With r²SCAN, we obtain for hexagonal trivanadium silicide (V₃Si) [P6₃/mmc, No. 194] an E_f of -0.33 eV/atom. Experiment gives V3Si (cubic, Pm-3n) a formation enthalpy of -150.7 kJ/mol.
Calculations on tetragonal TiNiSi₂ [P4/mmm, No. 123] (+2% biaxial strain in (001), no Poisson relaxation) with LDA (VWN) yield a DOS near EF (about ±0.2 eV) of 0.474 states/eV per atom and a Fermi velocity averaged over the Fermi surface of 4.261 10⁵ m/s.
Calculations on orthorhombic Pb₃CdSeTe₃ [Pmmm, No. 47] (uniaxial strain ε = -2.4% along [010]) with GGA-PBEsol yield a cell volume per atom of 29.9 Å³ per atom.
Calculations on Ga4P2AsSb [R3m] (on the lattice of In4P2AsSb) with GGA-PBE yield a lowest q = 0 optical phonon frequency ν_opt (minus sign if imaginary) of 43.73 cm-1.
With GGA-PBEsol, we obtain for Pb4SSe3 [P-6m2] a cell volume per atom of 34.1 Å³ per atom.
Calculations on EuCd [R-3m] with LDA yield a calculated band-gap energy of 0.00 eV.
With PBE+D3(BJ), we obtain for hexagonal indium monosulfide (InS) [P6̄m2, No. 187] an a-axis length of 3.871 Å, a length of lattice vector c of 16.00 Å, a density ρ of 4.699 g/cm3, an average nearest-neighbor distance of 2.528 Å, a min. In–1NN distance of 2.528 Å and a longest In–neighbour distance in the first coordination sphere of 2.785 Å. In experiments on InS (orthorhombic, Pnnm), the density is 5.2 g/cm³ (298 K).
Calculations on hexagonal Nb₅C₆ [P6₃/mcm, No. 193] with rev-vdW-DF2 (remark: doubtful: it includes the strain energy of another functional's geometry) yield an E_f of -0.14 eV/atom.